With RPBE//r2SCAN+rVV10, we obtain for the ligand transfer O* + WOF4 → O-WOF3* + F*, which hands F to a top Zn atom (originally bonded to 3 O) on clean (10-10)-oriented slab of wurtzite ZnO (simulation cell with a 1.34 nm² cross-section parallel to the surface) (remark: not checked against measurements; a higher saddle may lie on the way) an activation barrier (from the adsorbed state) of 0.48 eV, a transition-state energy (relative to the separated reactants) of -0.58 eV and a reverse barrier of 0.25 eV.
Calculations on gaseous WO(OH)2 (name: dihydroxooxotungsten) with G0W0@ωB97X-D3(BJ)//ωB97X-D3(BJ) (remark: not checked against measurements) yield a binding energy of occupied level 7 (counted from the highest, with levels of like energy grouped) of 28.2 eV and a binding energy of occupied level 8 (counted from the highest, with levels of like energy grouped) of 31.6 eV.